With DFT-r2SCAN, we obtain for Ta2RuH (space group I4/mcm) an energy of formation of -0.21 eV/atom. With DFT-r2SCAN, we obtain for tetragonal Y2PSe (space group P4/mmm, no. 123) an energy of formation of -2.01 eV/atom. With r2SCAN+rVV10, we obtain for tetragonal BaMgZnSn2 (space group P4/nmm, no. 129) an energy of formation of -0.56 eV/atom. With DFT-r2SCAN, we obtain for PbLaBiO4 (space group I4mm) an energy of formation of -2.11 eV/atom.